DFT results

According to PBEsol, the (001) surface of NiFe2Se4 (C2/m) (10.4 Å film) has an electron work function of 4.93 eV.